According to PBE, the (11-20) surface of AuFeSe2 (R3m) (6.2 Å film) (remark: doubtful: the cells may differ in a second way, such as a distortion that only some of them made, so their differences needn't come from the stated change) has a total magnetic moment per atom of 0.73 μB per atom.

At the r2SCAN+rVV10 level, a neutral N vacancy in BN (Fmm2) (24-atom cell) shows a cell spin magnetic moment of 0.970 μ_B and a maximum local spin moment of 0.103 μ_B.